r2SCAN + a Boltzmann size-effect model predicts that half-Heusler MgPdSb (Fuchs–Sondheimer p = 0, no grain-boundary scattering, averaged over orientations) (remark: not checked against measurements; its bulk resistivity comes from a calculation that missed its lab check) has a resistivity of a 5 nm wide square wire at 295 K of 32.6 uOhm cm, a resistivity of a 10 nm wide square wire at 295 K of 21.3 uOhm cm, a resistivity of a 20 nm wide square wire at 295 K of 15.6 uOhm cm and a resistivity of a 50 nm wide square wire at 295 K of 12.2 uOhm cm.
r2SCAN + a Boltzmann size-effect model predicts that TaPd2 (Immm) (single-crystalline, (111) top surface, in-plane current with I ⟂ [1-10], specularity parameter p = 0 at all surfaces) (remark: not checked against measurements; its bulk resistivity comes from a calculation that missed its lab check) has a resistivity of a 5 nm wide square wire at 295 K of 75.2 uOhm cm, a resistivity of a 10 nm wide square wire at 295 K of 52.5 uOhm cm and a resistivity of a 20 nm wide square wire at 295 K of 40.6 uOhm cm.
r2SCAN + a Boltzmann size-effect model predicts that Cu2As (P4/nmm) (J ∥ [010] on (101), single crystal, Fuchs-Sondheimer-type diffuse surfaces with p = 0) (remark: not checked against measurements; its bulk resistivity comes from a calculation that missed its lab check) has a resistivity of a 5 nm wide square wire at 295 K of 28.4 uOhm cm, a resistivity of a 10 nm wide square wire at 295 K of 20.2 uOhm cm and a resistivity of a 20 nm wide square wire at 295 K of 16.0 uOhm cm.
r2SCAN + a Boltzmann size-effect model gives β-ZrSi (Cmcm) ((011) top surface, current in that plane and perpendicular to [100], single crystal with fully diffuse surfaces) (remark: not checked against measurements; its bulk resistivity comes from a calculation that missed its lab check) a resistivity of a 5 nm wide square wire at 295 K of 55.9 uOhm cm, a resistivity of a 10 nm wide square wire at 295 K of 34.7 uOhm cm and a resistivity of a 20 nm wide square wire at 295 K of 23.9 uOhm cm.
r2SCAN + a Boltzmann size-effect model gives Al2CuMg (Cmcm) (J ∥ [100] on (011), single crystal, Fuchs-Sondheimer-type diffuse surfaces with p = 0) (remark: not checked against measurements; its bulk resistivity comes from a calculation that missed its lab check) a resistivity of a 5 nm wide square wire at 295 K of 28.1 uOhm cm, a resistivity of a 10 nm wide square wire at 295 K of 16.9 uOhm cm and a resistivity of a 20 nm wide square wire at 295 K of 11.1 uOhm cm.
r2SCAN + a Boltzmann size-effect model predicts that D019 MoRh3 (P6_3/mmc) (J ∥ [0001] on (10-10), single crystal, Fuchs-Sondheimer-type diffuse surfaces with p = 0) (remark: not checked against measurements; its bulk resistivity comes from a calculation that missed its lab check) has a resistivity of a 5 nm wide square wire at 295 K of 30.1 uOhm cm, a resistivity of a 10 nm wide square wire at 295 K of 25.2 uOhm cm and a resistivity of a 20 nm wide square wire at 295 K of 22.4 uOhm cm.
r2SCAN + a Boltzmann size-effect model gives MnP-type nickel monosilicide (single-crystalline, (100) top surface, in-plane current with I ⟂ [010], specularity parameter p = 0 at all surfaces) (remark: not checked against measurements; its bulk resistivity comes from a calculation that missed its lab check) a resistivity of a 5 nm wide square wire at 295 K of 25.7 uOhm cm, a resistivity of a 10 nm wide square wire at 295 K of 18.3 uOhm cm and a resistivity of a 20 nm wide square wire at 295 K of 14.1 uOhm cm.
r2SCAN + a Boltzmann size-effect model predicts that Mg2Ni3P (R-3m) (Fuchs–Sondheimer p = 0, no grain-boundary scattering, averaged over orientations) (remark: not checked against measurements; its bulk resistivity comes from a calculation that missed its lab check) has a resistivity of a 5 nm wide square wire at 295 K of 48.3 uOhm cm, a resistivity of a 10 nm wide square wire at 295 K of 33.8 uOhm cm, a resistivity of a 20 nm wide square wire at 295 K of 26.6 uOhm cm and a resistivity of a 50 nm wide square wire at 295 K of 22.5 uOhm cm.
r2SCAN + a Boltzmann size-effect model gives indium metal (I4/mmm) (single-crystalline, (101) top surface, in-plane current with I ⟂ [010], specularity parameter p = 0 at all surfaces) (remark: not checked against measurements) a resistivity of a 5 nm wide square wire at 295 K of 24.2 uOhm cm, a resistivity of a 10 nm wide square wire at 295 K of 16.9 uOhm cm and a resistivity of a 20 nm wide square wire at 295 K of 13.2 uOhm cm.
r2SCAN + a Boltzmann size-effect model gives SrNi2Ge (P6_3/mmc) (J ∥ [-12-10] on (10-11), single crystal, Fuchs-Sondheimer-type diffuse surfaces with p = 0) (remark: not checked against measurements; its bulk resistivity comes from a calculation that missed its lab check) a resistivity of a 5 nm wide square wire at 295 K of 19.4 uOhm cm, a resistivity of a 10 nm wide square wire at 295 K of 13.5 uOhm cm and a resistivity of a 20 nm wide square wire at 295 K of 10.5 uOhm cm.
RPBE + a Boltzmann size-effect model predicts that Pt5AgSi (P4/mmm) (Fuchs–Sondheimer p = 0, no grain-boundary scattering, averaged over orientations) (remark: not checked against measurements; its bulk resistivity comes from a calculation that missed its lab check) has a resistivity of a 5 nm wide square wire at 295 K of 33.3 uOhm cm, a resistivity of a 10 nm wide square wire at 295 K of 24.3 uOhm cm, a resistivity of a 20 nm wide square wire at 295 K of 19.6 uOhm cm and a resistivity of a 50 nm wide square wire at 295 K of 16.9 uOhm cm.
r2SCAN + a Boltzmann size-effect model gives ScCu2Si2 (I4/mmm) (single-crystalline, (110) top surface, in-plane current with I ⟂ [1-10], specularity parameter p = 0 at all surfaces) (remark: not checked against measurements; its bulk resistivity comes from a calculation that missed its lab check) a resistivity of a 5 nm wide square wire at 295 K of 48.9 uOhm cm, a resistivity of a 10 nm wide square wire at 295 K of 29.4 uOhm cm and a resistivity of a 20 nm wide square wire at 295 K of 19.6 uOhm cm.
r2SCAN + a Boltzmann size-effect model gives AuCd-type MoPt (single-crystalline, (010) top surface, in-plane current with I ⟂ [100], specularity parameter p = 0 at all surfaces) (remark: not checked against measurements; its bulk resistivity comes from a calculation that missed its lab check) a resistivity of a 5 nm wide square wire at 295 K of 71.2 uOhm cm, a resistivity of a 10 nm wide square wire at 295 K of 52.0 uOhm cm and a resistivity of a 20 nm wide square wire at 295 K of 42.1 uOhm cm.
r2SCAN + SOC + a Boltzmann size-effect model predicts that hexagonal Laves phase LuOs2 (Fuchs–Sondheimer p = 0, no grain-boundary scattering, averaged over orientations) (remark: not checked against measurements; its bulk resistivity comes from a calculation that missed its lab check; the mean free path is too short for Boltzmann transport to be reliable) has a resistivity of a 5 nm wide square wire at 295 K of 160 uOhm cm, a resistivity of a 10 nm wide square wire at 295 K of 145 uOhm cm, a resistivity of a 20 nm wide square wire at 295 K of 137 uOhm cm and a resistivity of a 50 nm wide square wire at 295 K of 133 uOhm cm.
r2SCAN + a Boltzmann size-effect model predicts that α-titanium carbosilicide (single-crystalline, (11-20) top surface, in-plane current with I ⟂ [1-100], specularity parameter p = 0 at all surfaces) (remark: not checked against measurements; its bulk resistivity comes from a calculation that missed its lab check) has a resistivity of a 5 nm wide square wire at 295 K of 42.6 uOhm cm, a resistivity of a 10 nm wide square wire at 295 K of 33.9 uOhm cm and a resistivity of a 20 nm wide square wire at 295 K of 28.9 uOhm cm.
r2SCAN + a Boltzmann size-effect model gives LiPt (P-6m2) (single-crystalline, (0001) top surface, in-plane current with I ⟂ [11-20], specularity parameter p = 0 at all surfaces) (remark: not checked against measurements; its bulk resistivity comes from a calculation that missed its lab check) a resistivity of a 5 nm wide square wire at 295 K of 15.1 uOhm cm, a resistivity of a 10 nm wide square wire at 295 K of 9.14 uOhm cm and a resistivity of a 20 nm wide square wire at 295 K of 6.09 uOhm cm.